Relaxed structures from a DFT study of these cases:
- a Ga vacancy with added H near the interface of amorphous HfO2 on amorphous InGaZnO4
- a Ga vacancy near the interface of amorphous HfO2 on amorphous InGaZnO4

They can include metastable forms and reference structures, such as a clean host or a free molecule. Learned potentials proposed many of the starting structures, and made any amorphous part.

A periodic cell (Ga19Hf40In20O160Zn20, charge -3), relaxed in r2SCAN:
259
Lattice="11 0 0 0 11 0 0 0 26.3517" pbc="T T T"
O 7.872 1.036 0.055
O 6.057 8.378 0.098
In 1.732 9.3 0.238
O 4.388 5.693 0.433
O 5.178 0.077 0.456
Ga 0.869 4.339 0.713
O 3.443 8.249 0.665
In 9.519 2.163 0.886
O 10.358 5.579 0.879
Zn 5.229 2.013 1.008
O 0.206 7.946 1.119
O 7.599 9.777 1.533
Zn 6.966 7.474 1.589
O 7.168 5.403 1.703
In 4.844 9.562 1.817
In 9.68 9.568 1.843
O 0.733 10.287 1.821
In 1.859 1.039 1.913
O 0.752 2.856 1.989
O 1.839 5.38 1.963
Zn 7.265 0.599 2.079
O 3.646 2.139 2.198
Ga 8.985 5.502 2.232
In 3.641 6.593 2.21
O 6.635 2.428 2.336
O 8.774 7.45 2.286
Ga 0.648 6.769 2.48
O 9.27 0.819 2.603
O 9.209 3.646 2.649
O 5.362 7.747 2.78
O 3.183 10.43 2.806
Zn 2.937 3.762 2.893
Zn 6.182 4.202 2.962
O 1.974 7.836 3.12
O 4.474 4.886 3.45
O 5.809 10.871 3.381
O 10.444 5.925 3.628
Ga 1.589 9.624 3.575
Zn 4.173 0.908 3.741
In 0.083 3.842 3.806
Zn 8.113 2.464 3.89
O 10.32 9.287 3.896
O 1.207 0.62 4.071
O 7.647 6.006 4.529
In 9.1 7.616 4.509
In 10.155 0.391 4.569
O 1.976 4.036 4.558
In 5.777 7.234 4.776
O 3.666 6.867 4.92
Ga 6.772 10.418 4.86
O 6.683 3.323 4.984
O 7.279 8.698 4.952
O 8.098 0.739 5.181
O 10.141 2.637 5.183
O 3.662 1.717 5.397
O 2.061 9.452 5.419
In 3.612 4.862 5.552
Ga 7.225 4.826 5.895
In 1.974 0.577 6.146
Zn 5.331 2.185 6.103
Ga 2.989 8.035 6.135
O 5.865 0.121 6.306
O 5.614 5.646 6.294
O 9.883 7.509 6.449
O 10.91 10.766 6.418
O 4.742 8.511 6.71
Zn 0.345 8.811 6.765
Ga 10.571 3.043 6.949
Ga 7.647 0.997 7.083
O 0.067 4.762 7.321
O 1.77 7.397 7.316
O 8.325 4.867 7.364
O 3.259 4.484 7.539
O 0.927 1.904 7.608
Ga 9.744 6.075 7.556
Ga 4.786 10.171 7.55
O 6.429 2.316 7.675
Zn 5.55 6.99 7.732
O 9.125 2.17 7.759
O 3.029 10.662 7.807
O 8.421 10.547 7.888
Zn 1.712 5.605 8.108
In 10.307 0.366 8.411
O 7.186 7.25 8.664
O 0.464 9.577 8.683
In 7.768 3.496 8.977
O 5.844 10.561 8.959
Zn 1.921 2.176 9.201
O 4.473 6.439 9.182
In 7.515 9.203 9.181
Ga 4.153 4.531 9.262
O 10.284 6.581 9.278
Ga 2.261 9.794 9.445
Zn 5.419 1.447 9.474
O 3.827 2.658 9.53
O 6.059 4.505 9.948
Ga 10.861 8.289 9.922
O 3.864 8.967 9.924
O 2.402 5.38 10.043
O 7.065 2.05 10.343
O 1.946 0.35 10.381
O 9.928 0.935 10.366
O 9.224 8.931 10.382
Ga 3.223 7.184 10.462
O 1.586 8.156 10.492
O 9.118 3.96 10.553
In 6.33 6.604 10.601
Ga 9.623 5.708 10.807
O 1.247 2.767 10.929
O 6.512 8.808 11.034
Ga 4.957 9.85 11.178
O 4.93 0.683 11.274
In 8.203 0.723 11.429
Zn 0.38 0.348 11.565
In 3.237 1.795 11.593
Ga 1.712 4.423 11.568
O 8.176 6.442 11.617
Zn 6.66 3.398 11.783
O 4.535 6.713 11.793
O 0.088 5.33 11.86
O 3.447 3.899 12.122
In 9.962 3.203 12.433
O 10.536 9.828 12.448
In 8.752 8.634 12.479
O 7.986 2.271 12.911
O 4.324 9.418 12.858
Ga 4.172 5.344 12.989
O 7.606 10.6 13.005
O 5.972 4.518 13.131
O 10.818 1.472 13.201
O 2.626 0.93 13.379
O 2.345 6.392 13.443
O 1.143 3.864 13.541
O 10.101 7.247 13.47
Zn 5.709 8.444 13.594
O 7.394 7.847 13.841
Zn 8.325 6.186 13.893
O 9.566 4.541 14.005
Hf 0.367 5.857 14.013
Zn 10.507 10.54 14.121
Zn 3.188 10.2 14.161
Hf 1.424 2.125 14.43
Hf 7.423 0.949 14.596
O 4.412 5.554 14.864
O 1.919 8.795 14.914
O 5.699 2.252 15.034
Hf 5.886 4.271 15.223
Hf 3.071 7.133 15.275
O 8.979 10.861 15.348
O 4.799 8.247 15.391
O 0.684 0.248 15.551
O 7.532 5.276 15.596
O 8.48 2.361 15.724
O 2.888 2.59 15.834
O 6.129 10.847 15.79
O 1.764 5.649 15.882
O 10.333 6.015 15.91
O 0.137 2.73 15.961
Hf 9.335 4.256 16.129
O 3.394 10.75 16.087
Hf 4.563 1.286 16.477
Hf 9.991 1.121 16.558
Hf 1.398 9.675 16.72
Hf 5.91 9.06 16.822
O 7.577 8.024 16.924
O 2.484 7.803 17.243
O 10.867 8.252 17.181
O 5.585 4.292 17.277
Hf 0.678 6.395 17.426
Hf 1.824 3.335 17.459
O 10.967 4.317 17.657
O 8.407 4.616 17.927
O 10.449 10.587 17.858
O 5.881 1.462 18.043
O 5.165 7.414 17.958
Hf 6.789 6.069 18.076
Hf 9.086 8.731 18.14
O 9.367 1.969 18.309
O 3.534 2.309 18.258
O 2.306 10.239 18.389
O 2.181 5.107 18.595
O 5.127 9.912 18.585
O 7.955 10.361 18.58
O 1.099 1.958 18.667
Hf 3.583 8.478 19.016
Hf 5.284 3.247 19.08
O 8.165 7.153 19.184
Hf 9.848 3.792 19.27
O 10.636 6.095 19.329
Hf 9.671 0.423 19.64
Hf 6.317 0.249 19.74
Hf 2.597 0.837 19.665
O 5.886 5.289 19.673
O 1.703 7.756 19.747
O 10.003 8.864 20.009
O 6.868 2.505 20.154
O 4.577 1.244 20.387
Hf 1.416 5.735 20.366
O 8.665 4.78 20.539
O 0.505 0.162 20.623
O 0.453 4.007 20.736
O 4.297 7.578 20.684
O 2.994 9.91 20.66
O 9.685 2.214 20.77
O 4.217 3.813 20.762
O 8.117 0.159 20.935
Hf 9.288 6.701 20.883
Hf 0.83 9.108 21.047
O 2.291 1.977 21.388
O 5.998 9.905 21.476
Hf 4.708 5.692 21.557
Hf 7.579 3.524 21.716
O 0.179 7 21.777
Hf 0.393 2.224 21.854
O 7.916 7.806 21.863
O 2.579 5.905 21.991
Hf 4.149 2.317 22.292
O 6.537 5.182 22.274
Hf 4.197 9.206 22.258
Hf 7.907 9.758 22.391
O 2.091 8.663 22.637
O 10.075 9.535 22.588
O 4.036 0.212 22.846
O 6.185 2.403 22.866
O 8.969 5.619 22.874
O 5.11 7.365 23.111
O 4.174 4.263 23.196
O 8.727 2.876 23.268
Hf 1.539 6.926 23.434
O 0.617 0.794 23.455
O 0.409 3.378 23.519
Hf 7.26 6.701 23.557
O 8.515 0.109 24.015
O 7.275 8.745 24.123
O 3.268 2.117 24.294
Hf 9.693 4.408 24.348
Hf 10.401 10.406 24.374
O 3.974 9.251 24.519
O 6.12 0.292 24.561
Hf 7.319 1.972 24.565
O 0.107 6.002 24.618
O 2.963 6.302 24.7
Hf 4.12 0.232 24.864
O 5.904 5.802 24.884
O 0.604 8.621 24.895
Hf 1.201 2.051 24.997
Hf 4 4.324 25.159
O 8.487 6.341 25.265
Hf 4.589 7.387 25.308
O 8.236 3.587 25.619
O 5.565 3.045 25.733
Hf 7.26 10.01 25.788
O 10.784 0.809 25.918
O 10.745 3.332 25.925
Hf 10.152 7.26 25.869
O 9.295 9.248 25.921
O 2.258 3.677 26.008
O 2.373 0.374 26.103
Zn 6.823 4.783 26.265

A periodic cell (Ga19Hf40In20O160Zn20, charge -1), relaxed in r2SCAN:
259
Lattice="11 0 0 0 11 0 0 0 26.3517" pbc="T T T"
O 7.868 1.045 0.057
O 6.055 8.385 0.101
In 1.727 9.307 0.233
O 4.383 5.697 0.433
O 5.18 0.08 0.464
Ga 0.866 4.335 0.714
O 3.442 8.26 0.665
In 9.525 2.156 0.891
O 10.367 5.588 0.886
Zn 5.235 2.017 1.005
O 0.208 7.953 1.12
O 7.613 9.779 1.532
Zn 6.978 7.488 1.589
O 7.177 5.413 1.701
In 4.851 9.564 1.825
O 0.743 10.29 1.837
In 1.879 1.04 1.914
In 9.689 9.56 1.855
O 0.751 2.845 1.986
O 1.843 5.366 1.978
Zn 7.265 0.592 2.088
O 3.658 2.152 2.208
Ga 8.993 5.508 2.242
In 3.644 6.599 2.201
O 8.78 7.453 2.307
O 6.625 2.421 2.361
Ga 0.656 6.769 2.476
O 9.263 0.84 2.631
O 9.218 3.655 2.656
O 5.367 7.744 2.783
O 3.203 10.439 2.821
Zn 2.951 3.775 2.906
Zn 6.191 4.206 2.937
O 1.991 7.825 3.127
O 5.837 10.86 3.418
O 4.5 4.896 3.47
O 10.46 5.931 3.639
Ga 1.614 9.616 3.575
Zn 4.213 0.927 3.734
In 0.104 3.848 3.795
Zn 8.126 2.46 3.874
O 10.334 9.292 3.912
O 1.233 0.622 4.081
In 9.127 7.615 4.528
In 10.187 0.395 4.574
O 1.996 4.03 4.587
O 7.676 5.997 4.552
In 5.805 7.206 4.761
Ga 6.8 10.403 4.896
O 6.737 3.305 5.029
O 3.696 6.86 4.966
O 7.297 8.679 4.991
O 8.141 0.722 5.219
O 10.194 2.658 5.208
O 3.725 1.716 5.416
O 2.083 9.441 5.427
In 3.65 4.847 5.558
Ga 7.263 4.821 5.92
In 2.028 0.571 6.115
Zn 5.405 2.174 6.109
Ga 3.027 8.047 6.16
O 5.65 5.639 6.333
O 5.935 0.113 6.377
O 10.957 10.76 6.432
O 9.922 7.519 6.479
O 4.776 8.522 6.744
Zn 0.382 8.813 6.796
Ga 10.654 3.077 6.952
Ga 7.716 1.014 7.093
O 0.088 4.789 7.449
O 8.347 4.906 7.415
O 1.831 7.437 7.391
O 1.006 1.919 7.594
O 3.29 4.469 7.566
Ga 9.765 6.116 7.614
Ga 4.828 10.169 7.591
O 6.492 2.317 7.714
Zn 5.612 7.026 7.725
O 9.203 2.197 7.774
O 3.064 10.668 7.807
O 8.472 10.59 7.977
Zn 1.768 5.627 8.107
In 10.393 0.399 8.383
O 7.236 7.305 8.705
O 0.457 9.573 8.752
In 7.881 3.504 8.993
Zn 2.152 2.177 9.076
O 5.857 10.521 9.055
Ga 4.223 4.554 9.242
O 4.548 6.448 9.214
In 7.614 9.234 9.247
O 10.205 6.685 9.361
Ga 2.281 9.787 9.433
Zn 5.549 1.456 9.457
O 3.97 2.692 9.576
O 3.892 8.948 9.901
O 6.131 4.497 9.991
O 2.473 5.398 10.075
Ga 10.863 8.334 10.056
O 2.135 0.399 10.324
O 7.184 2.055 10.335
O 10.021 0.898 10.355
Ga 3.236 7.204 10.487
In 6.327 6.583 10.56
O 1.611 8.208 10.571
O 9.171 3.966 10.68
O 9.294 9.101 10.677
O 1.353 2.776 10.818
Ga 9.674 5.72 10.879
O 6.525 8.79 11.069
Ga 4.973 9.902 11.119
O 5.095 0.732 11.33
In 8.303 0.737 11.425
Zn 0.629 0.96 11.393
Ga 1.7 4.426 11.544
In 3.401 1.832 11.606
O 8.177 6.456 11.64
Zn 6.666 3.393 11.758
O 0.195 5.492 11.875
O 4.558 6.731 11.854
O 3.384 3.879 12.256
In 8.248 8.564 12.496
In 9.859 3.184 12.622
O 4.236 9.462 12.759
O 7.935 2.26 12.933
Ga 4.141 5.346 13.036
O 7.703 10.606 12.997
O 10.704 1.221 13.103
O 6.041 4.564 13.149
O 10.647 7.577 13.087
O 2.529 0.914 13.262
O 0.877 3.718 13.476
O 2.358 6.295 13.477
Zn 5.358 8.175 13.481
Zn 7.704 5.798 13.647
O 7.059 7.583 13.838
O 9.93 8.633 13.836
O 9.415 4.739 13.916
Hf 0.385 5.833 14.024
Zn 3.132 10.172 14.123
Zn 10.366 10.477 14.057
Hf 1.393 2.011 14.475
Hf 7.347 0.962 14.615
O 4.391 5.553 14.896
O 1.86 8.749 14.899
O 5.593 2.226 15.025
Hf 3.015 7.121 15.343
Hf 5.773 4.218 15.351
O 4.683 8.274 15.363
O 8.89 10.905 15.363
O 0.604 0.249 15.483
O 7.41 5.24 15.642
O 8.39 2.42 15.687
O 2.814 2.598 15.781
O 10.297 6.074 15.811
O 6.053 10.836 15.778
O 0.028 2.743 15.882
O 1.694 5.584 15.868
O 3.27 10.776 16.012
Hf 9.246 4.328 16.109
Hf 4.504 1.241 16.493
Hf 9.915 1.153 16.555
Hf 1.315 9.682 16.708
Hf 5.864 9.027 16.795
O 7.534 8.017 16.922
O 2.399 7.782 17.243
O 10.805 8.249 17.182
O 5.48 4.255 17.32
Hf 1.768 3.371 17.439
Hf 0.609 6.4 17.429
O 10.891 4.341 17.593
O 10.433 10.609 17.812
O 8.368 4.646 17.908
O 5.104 7.393 17.914
O 5.83 1.449 18.032
Hf 6.751 6.078 18.118
Hf 9.036 8.738 18.145
O 3.463 2.291 18.217
O 9.293 1.975 18.296
O 2.263 10.251 18.347
O 5.09 9.903 18.533
O 1.019 2.01 18.641
O 2.116 5.113 18.572
O 7.924 10.378 18.558
Hf 3.538 8.485 19.02
Hf 5.215 3.208 19.12
O 8.116 7.165 19.199
Hf 9.83 3.783 19.262
O 10.594 6.101 19.308
Hf 9.649 0.418 19.632
Hf 6.291 0.241 19.736
Hf 2.537 0.843 19.658
O 5.841 5.277 19.684
O 1.661 7.766 19.738
O 9.969 8.918 19.986
O 6.824 2.485 20.155
O 4.528 1.258 20.355
Hf 1.383 5.752 20.373
O 8.627 4.761 20.511
O 0.496 0.171 20.593
O 2.975 9.921 20.627
O 9.67 2.207 20.749
O 0.409 4.026 20.725
O 4.264 7.582 20.664
O 4.158 3.817 20.772
O 8.095 0.159 20.92
Hf 9.255 6.673 20.897
Hf 0.786 9.119 21.049
O 2.253 1.987 21.376
O 5.974 9.909 21.448
Hf 4.678 5.697 21.571
Hf 7.543 3.518 21.717
O 0.149 7.004 21.761
Hf 0.362 2.236 21.86
O 7.906 7.81 21.858
O 2.549 5.913 21.988
Hf 4.114 2.32 22.301
O 6.515 5.184 22.27
Hf 4.172 9.212 22.251
Hf 7.891 9.762 22.386
O 2.072 8.672 22.616
O 10.067 9.543 22.571
O 4.02 0.214 22.836
O 6.155 2.405 22.864
O 8.95 5.614 22.852
O 5.09 7.37 23.093
O 4.151 4.271 23.2
O 8.707 2.876 23.255
O 0.595 0.804 23.445
Hf 1.524 6.94 23.444
O 0.395 3.388 23.517
Hf 7.243 6.706 23.553
O 8.503 0.104 24.011
O 7.252 8.749 24.113
O 3.25 2.112 24.286
Hf 9.678 4.411 24.343
Hf 10.389 10.407 24.373
O 3.96 9.255 24.508
O 6.11 0.296 24.562
Hf 7.301 1.981 24.569
O 0.09 6.006 24.606
O 2.949 6.32 24.701
Hf 4.113 0.234 24.863
O 5.889 5.815 24.88
O 0.6 8.619 24.889
Hf 1.189 2.053 24.995
Hf 3.993 4.333 25.165
O 8.483 6.338 25.253
Hf 4.58 7.402 25.308
O 8.222 3.597 25.607
O 5.555 3.048 25.729
Hf 7.259 10.014 25.787
O 10.781 0.8 25.916
O 10.733 3.333 25.924
Hf 10.148 7.262 25.869
O 9.29 9.243 25.912
O 2.249 3.679 26.003
O 2.372 0.38 26.107
Zn 6.83 4.809 26.255

A periodic cell (Ga19Hf40In20O160Zn20, charge -1), relaxed in r2SCAN:
259
Lattice="11 0 0 0 11 0 0 0 26.3517" pbc="T T T"
O 7.881 1.017 0.041
O 6.07 8.37 0.075
In 1.728 9.305 0.228
O 4.38 5.696 0.44
O 5.174 0.077 0.467
Ga 0.878 4.334 0.721
O 3.444 8.258 0.673
In 9.518 2.159 0.885
O 10.372 5.586 0.886
Zn 5.23 2.014 1.011
O 0.208 7.955 1.115
O 7.608 9.766 1.524
Zn 6.982 7.49 1.585
O 7.179 5.411 1.702
In 4.845 9.567 1.829
In 9.691 9.571 1.845
O 0.747 10.291 1.829
In 1.881 1.04 1.926
O 0.766 2.852 1.997
O 1.843 5.373 1.981
Zn 7.265 0.588 2.069
O 3.663 2.148 2.217
Ga 8.995 5.508 2.24
In 3.642 6.598 2.214
O 6.644 2.428 2.339
O 8.786 7.455 2.299
Ga 0.651 6.771 2.473
O 9.27 0.823 2.601
O 9.222 3.651 2.653
O 5.372 7.748 2.775
O 3.199 10.434 2.833
Zn 2.948 3.769 2.915
Zn 6.181 4.207 2.935
O 1.981 7.829 3.131
O 5.834 10.872 3.398
O 4.492 4.898 3.468
O 10.454 5.934 3.638
Ga 1.599 9.618 3.577
Zn 4.204 0.919 3.747
In 0.103 3.856 3.799
Zn 8.112 2.473 3.865
O 10.338 9.301 3.904
O 1.23 0.629 4.075
In 9.124 7.628 4.518
In 10.18 0.412 4.557
O 1.992 4.041 4.591
O 7.668 6.018 4.553
In 5.803 7.228 4.762
Ga 6.803 10.425 4.874
O 6.717 3.326 5.009
O 3.694 6.876 4.953
O 7.297 8.701 4.979
O 8.131 0.758 5.186
O 10.189 2.661 5.202
O 3.703 1.725 5.414
O 2.063 9.449 5.433
In 3.636 4.866 5.565
Ga 7.248 4.835 5.912
In 2.008 0.587 6.123
Zn 5.38 2.202 6.099
Ga 3.019 8.054 6.154
O 5.918 0.146 6.334
O 5.633 5.647 6.324
O 10.942 10.789 6.414
O 9.913 7.54 6.471
O 4.768 8.541 6.728
Zn 0.384 8.834 6.765
Ga 10.64 3.083 6.948
Ga 7.699 1.052 7.066
O 0.084 4.797 7.413
O 8.337 4.919 7.402
O 1.817 7.432 7.371
O 0.988 1.932 7.607
O 3.273 4.472 7.572
Ga 9.764 6.12 7.586
Ga 4.822 10.203 7.552
O 6.472 2.345 7.697
Zn 5.584 7.029 7.715
O 9.181 2.221 7.772
O 3.063 10.682 7.808
O 8.455 10.609 7.91
Zn 1.75 5.635 8.116
In 10.365 0.405 8.372
O 7.208 7.303 8.688
O 0.485 9.61 8.708
In 7.851 3.533 8.984
O 5.857 10.554 9.003
Zn 2.115 2.241 9.096
O 4.501 6.479 9.188
In 7.57 9.25 9.165
Ga 4.197 4.585 9.254
O 10.224 6.663 9.333
Ga 2.289 9.835 9.449
Zn 5.506 1.458 9.456
O 3.95 2.719 9.595
O 6.116 4.544 9.986
Ga 10.859 8.349 9.963
O 3.878 8.995 9.985
O 2.438 5.412 10.086
O 2.106 0.449 10.33
O 9.982 0.912 10.342
O 7.127 2.106 10.331
Ga 3.212 7.221 10.482
O 1.587 8.226 10.54
O 9.266 9.11 10.504
In 6.305 6.624 10.565
O 9.167 3.967 10.688
O 1.319 2.834 10.839
Ga 9.681 5.716 10.862
O 6.537 8.809 11.039
Ga 4.98 9.883 11.215
O 5.059 0.723 11.327
In 8.249 0.776 11.39
Zn 0.589 1.007 11.38
In 3.384 1.869 11.617
Ga 1.673 4.478 11.598
O 8.198 6.48 11.631
Zn 6.654 3.455 11.761
O 4.534 6.745 11.809
O 0.172 5.614 11.927
O 3.38 3.917 12.273
In 8.315 8.587 12.374
In 9.826 3.187 12.645
O 7.893 2.264 12.93
O 4.375 9.492 12.914
O 7.695 10.597 12.944
Ga 4.137 5.411 13.023
O 10.394 8.772 13.024
O 10.682 1.242 13.101
O 6.064 4.628 13.157
O 2.525 0.942 13.28
O 0.868 3.724 13.476
O 2.337 6.333 13.48
Zn 7.754 5.859 13.708
Zn 5.584 8.412 13.801
O 7.26 7.691 13.873
O 9.411 4.726 13.957
O 10.406 7.649 13.975
Zn 10.328 10.441 14.016
Hf 0.382 5.846 14.089
Zn 3.144 10.233 14.151
Hf 1.349 2.007 14.485
Hf 7.298 0.929 14.585
O 4.404 5.587 14.884
O 1.947 8.796 14.903
O 5.551 2.22 15.007
Hf 5.757 4.215 15.33
O 8.845 10.832 15.3
Hf 3.066 7.165 15.351
O 0.543 0.209 15.47
O 4.766 8.278 15.556
O 8.327 2.343 15.692
O 7.411 5.193 15.667
O 2.761 2.6 15.811
O 6.016 10.818 15.773
O 10.945 2.703 15.873
O 1.708 5.636 15.855
O 10.289 5.961 15.922
Hf 9.243 4.256 16.141
O 3.2 10.83 16.057
Hf 9.842 1.092 16.52
Hf 4.503 1.23 16.504
Hf 1.325 9.662 16.694
O 7.568 7.795 16.916
Hf 6.021 9.074 17.006
O 10.834 8.203 17.162
O 5.465 4.258 17.312
O 2.436 7.763 17.256
Hf 1.774 3.297 17.502
Hf 0.639 6.36 17.45
O 10.921 4.258 17.657
O 10.307 10.539 17.773
O 8.37 4.558 17.945
O 5.866 1.463 18.023
Hf 6.794 6.042 18.093
O 5.2 7.453 18.062
Hf 9.033 8.634 18.12
O 3.477 2.254 18.247
O 9.283 1.882 18.306
O 7.578 10.062 18.309
O 2.169 10.195 18.392
O 2.145 5.068 18.588
O 4.933 9.992 18.555
O 1.014 1.899 18.663
Hf 3.541 8.463 19.035
Hf 5.242 3.209 19.128
O 8.16 7.098 19.236
Hf 9.823 3.677 19.274
O 10.611 6.093 19.328
Hf 9.823 0.34 19.643
Hf 6.29 0.229 19.688
Hf 2.586 0.778 19.679
O 5.87 5.239 19.693
O 1.68 7.716 19.751
O 10.002 9.025 19.926
O 6.843 2.466 20.174
O 4.563 1.238 20.373
Hf 1.391 5.707 20.379
O 8.666 4.684 20.544
O 0.592 0.139 20.649
O 2.994 9.883 20.646
O 8.141 0.023 20.711
O 0.414 3.986 20.725
O 4.272 7.566 20.703
O 9.739 2.107 20.762
O 4.173 3.803 20.778
Hf 9.266 6.586 20.929
Hf 0.822 9.073 21.054
O 2.289 1.976 21.365
O 6 9.915 21.459
Hf 4.681 5.684 21.569
Hf 7.505 3.525 21.742
O 0.151 6.994 21.766
Hf 0.407 2.212 21.878
O 7.941 7.79 21.852
O 2.548 5.883 21.997
Hf 4.126 2.303 22.309
O 6.516 5.199 22.281
Hf 4.199 9.195 22.271
Hf 7.919 9.745 22.331
O 10.096 9.546 22.544
O 2.095 8.642 22.627
O 4.027 0.2 22.844
O 6.155 2.385 22.881
O 8.949 5.602 22.871
O 5.111 7.373 23.122
O 4.165 4.258 23.204
O 8.7 2.882 23.251
O 0.631 0.788 23.459
O 0.4 3.373 23.529
Hf 1.532 6.918 23.451
Hf 7.246 6.716 23.571
O 8.515 0.117 23.95
O 7.294 8.758 24.082
O 3.261 2.105 24.292
Hf 9.69 4.39 24.352
Hf 10.39 10.405 24.357
O 3.959 9.246 24.525
O 6.116 0.28 24.568
Hf 7.313 1.958 24.571
O 0.088 5.995 24.609
O 2.953 6.3 24.703
Hf 4.118 0.224 24.871
O 5.895 5.799 24.89
O 0.601 8.612 24.883
Hf 1.202 2.04 25.014
Hf 4.006 4.32 25.17
O 8.479 6.338 25.267
Hf 4.577 7.385 25.325
O 8.242 3.571 25.624
O 5.568 3.039 25.735
Hf 7.264 9.996 25.775
O 10.774 0.794 25.906
O 10.748 3.328 25.935
Hf 10.15 7.259 25.868
O 9.294 9.246 25.898
O 2.262 3.669 26.013
O 2.374 0.381 26.113
Zn 6.845 4.793 26.259
